First-principles data

Q: What does r²SCAN give for cobalt phosphosulfide [Pmn21]?
A: The shear modulus is 126.8 GPa and the Young's modulus is 300 GPa.